Computed values

[PET-OMAD-S (machine-learned potential)] Hg2Cd2MgTe5 (#44), (100) surface plane, 9.2 Å thin film: surface energy per unit area = 0.22 J/m^2
[PBEsol] Ni2PtCo2 (#12): bulk modulus B = 241 GPa
[PBEsol] NiCoIr6 (#12), neutral Ir vacancy (next to 3 Co, 8 Ir and 1 Ni), relative to the pure elements, supercell of 32 atoms: ΔE_f = 1.91 eV
[r2SCAN] Zn2SrP2 (#164), (11-20) surface plane, 6.1 Å thin film: CBM depth below vacuum = 2.89 eV
[MS1] NiCaCN (#129), O replacing N, 1 of 8 replaced (remark: doubtful: it includes the strain energy of another functional's geometry): substitution energy = -2.11 eV
[HSE06] Ti2MgC (#166): average DOS within approximately ±0.2 eV of the Fermi level = 0.394 states/eV per atom, mean carrier speed at the Fermi energy = 3.708 10⁵ m/s
[r2SCAN] Ga3FeLa3Ge2 (#157), neutral La interstitial, relative to the pure elements, supercell of 27 atoms (remark: doubtful: the cells may be in different spin or electronic states, so their differences needn't come from the stated change): ΔE_f = 2.19 eV
[PBEsol] InPd14Sb (#123), neutral Pd vacancy (site 1 of 5), relative to the pure elements, supercell of 32 atoms: ΔE_f = 1.63 eV
[mBEEF] V2CaO5 (#59): largest local spin magnetic moment μ_spin = 1.040 Bohr magnetons
[AM05] GaIn4P4As (#44) (remark: doubtful: it includes the strain energy of another functional's geometry): heat of formation = -0.23 eV/atom
[HSE06] Zn3Ni2Ge (#227): average DOS within approximately ±0.4 eV of the Fermi level = 0.256 states/eV per atom
[PBEsol] Y2Ge (#157), As replacing Ge (site 2 of 2), 1 of 9 replaced: average DOS within approximately ±0.4 eV of the Fermi level = 1.238 states/eV per atom
[PBEsol] Zr3TiMo2N6 (C2/m): lowest zone-center optical phonon frequency (negative if imaginary) = 122.7 cm-1
[PBEsol+DMFT] CuRh4Sr2Sb3 (#21): largest long-lived d-shell local moment in the paramagnetic state = 0.073 Bohr magnetons, max. instantaneous d moment = 1.154 Bohr magnetons
[LDA] Ni2Ge (#194), Pd replacing Ge, 1 of 12 replaced: average DOS within approximately ±0.4 eV of the Fermi level = 0.625 states/eV per atom
[r2SCAN+SOC] Zr3Sn (Pm-3m), As substituting for Sn, 1 in 8 (remark: doubtful: it includes the strain energy of another functional's geometry): substitution energy = -0.22 eV
[PBEsol+DMFT] CuNi4Ta (#216), neutral Cu vacancy, 24 atoms/cell: largest long-lived d-shell local moment in the paramagnetic state = 0.077 Bohr magnetons, max. instantaneous d moment = 1.026 Bohr magnetons
[MACE-MPA-0 (machine-learned potential)] La6CO5 (#12): heat of formation = -2.56 eV/atom
[r2SCAN+rVV10] Bi2NiZr4 (#140) (remark: doubtful: it includes the strain energy of another functional's geometry): heat of formation = -0.45 eV/atom
[TASK] AuSn (Pnma), (001) surface, 11.1 Å film (remark: doubtful): average DOS within approximately ±0.2 eV of the Fermi level = 0.444 states/eV per atom
[PBEsol] Zr2HfN (#166), O replacing N, 1 of 7 replaced: average DOS within approximately ±0.4 eV of the Fermi level = 0.955 states/eV per atom
[rVV10] VMo3Te8 (#44), neutral Mo on the Te site (site 3 of 4), 24 atoms/cell: mean radial shift ⟨Δr⟩ of the defect's first neighbours (negative if inward) = -0.176 angstrom, maximum host-atom displacement = 0.184 angstrom
[WC] NbPt6Ni2 (C2/m), (001) surface, 11.5 Å film (remark: doubtful: it includes the strain energy of another functional's geometry): surface energy per unit area = 2.42 J/m^2
[PBEsol] wurtz-stannite CdCu2SiS4, Ga replacing Cd, 1 of 4 replaced (remark: doubtful: the moment doesn't fit the electron count, so bands are partly filled on this k-mesh): net spin magnetisation per cell = 0.791 Bohr magnetons, largest local spin magnetic moment μ_spin = 0.175 Bohr magnetons
[PBEsol] L10 CoPt (P4/mmm), Hf substituting for Co, 1 in 16: average DOS within approximately ±0.4 eV of the Fermi level = 1.125 states/eV per atom, spin polarisation of the electronic states near the Fermi level = -57.89 %, net spin magnetisation per cell = 32.94 Bohr magnetons, largest local spin magnetic moment μ_spin = 1.926 Bohr magnetons
[HSE06] MoTaSe3Te, Ga replacing Mo (next to 3 Se and 3 Te) in a sheet, 1 of 6 replaced: calculated largest E_g near the Fermi energy = 0.366 eV, calculated energy of the lowest unoccupied state relative to the highest occupied state = 0.000 eV
[HISS] Cu3AgPt (#107), neutral Ag on the Pt site, 25 atoms/cell (remark: doubtful): average DOS within approximately ±0.4 eV of the Fermi level = 0.262 states/eV per atom
[MACE-MPA-0+D3(BJ) (machine-learned potential)] Al2InNP2 (#119), (100) surface plane, 5.6 Å thin film: surface energy per unit area = 1.07 J/m^2
[HISS] NiPt5GeSi2 (#38), (010) surface plane, 5.8 Å thin film: calculated band gap = 0.00 eV
[r2SCAN] Ge3C (R-3m), (11-20) surface, 9.1 Å film: surface energy per unit area = 0.72 J/m^2
[AM05] CaAg2Si2 (I4/mmm), neutral O interstitial, 25-atom cell, from the pure elements (remark: doubtful: it includes the strain energy of another functional's geometry): ΔE_f = -2.14 eV
[r2SCAN] Cd4MgS3Se2 (#160), (11-20) surface plane, 8.3 Å thin film: E_vac − E_VBM = 6.17 eV